First-principles data

Calculations on an O atom (neighbours Ga at 1.81 Å (which has 5 O), Zn at 1.92 Å (4 O), Zn at 1.93 Å (4 O); 3.36 Å from the defect) at an O vacancy (charge 0; the missing O was bonded to 2 In and 1 Ga; nearest metals Ga at 1.2 Å, In at 1.8 Å, In at 2.6 Å, Ga at 3.3 Å and Zn at 3.6 Å) in amorphous InGaZnO4 with a low mass density of 5.53 g cm⁻³ with r2SCAN with half a core hole (remark: such values missed their lab check; a learned potential made the glass) yield an O K-edge XANES onset shift (same atom, with defect minus without) of 0.07 eV and an O K-edge XANES centroid shift (same atom, with defect minus without) of 0.10 eV.

Calculations on an O atom (neighbours Ga at 1.87 Å (which has 4 O), Zn at 1.91 Å (3 O), In at 2.18 Å (5 O), In at 2.48 Å (6 O); 2.47 Å from the defect) at an O vacancy (charge +2; the missing O was bonded to 2 In, 1 Ga and 1 Zn; nearest metals In at 2.3 Å, In at 2.3 Å, Ga at 2.3 Å, Zn at 2.4 Å and Ga at 3.6 Å) in amorphous mixed oxide of indium, gallium and zinc in the atomic proportions 3:2:1 with LAK with a full core hole on r2SCAN geometries (remark: such values missed their lab check; a learned potential made the glass; includes a lasting rearrangement of the glass) yield an O K-edge XANES onset shift (same atom, with defect minus without) of 0.06 eV and an O K-edge XANES centroid shift (same atom, with defect minus without) of 0.00 eV.